DFT results

## LaTeI (Pmmn)
HSE06 hybrid DFT results
theoretical Eg (direct): 2.58 eV
theoretical Eg (with SOC): 2.31 eV

## Lu2Hf2O7 (Ama2)
HSE06 hybrid DFT results
formation energy per atom: -3.62 eV atom⁻¹

## MnNbO4 (P21/c)
r2SCAN meta-GGA results
formation energy per atom: -2.54 eV atom⁻¹

## Na2C2O5 (Imm2, orthorhombic)
HSE06 hybrid DFT results
mean atomic volume: 12.7 A^3/atom

## PdPt3S4 (P4_2/m, tetragonal)
r2SCAN meta-GGA results
volumetric mass density: 9.92 g/cm3
E_compound − E_competing phases: 23 meV atom⁻¹
E_coh: 4.62 eV atom⁻¹

## CaLu3N3 (Pm-3m, cubic), without spin polarization
r2SCAN meta-GGA results
formation energy per atom: -1.39 eV atom⁻¹

## CeB3N4 (P-62c, hexagonal)
DFT (PBE) results
volumetric mass density: 5.26 g/cm3
E_compound − E_competing phases: 147 meV atom⁻¹
E_coh: 6.69 eV atom⁻¹

## KNaMg2F6 (Fm-3m, cubic)
r²SCAN+U results
theoretical Eg (direct): 7.50 eV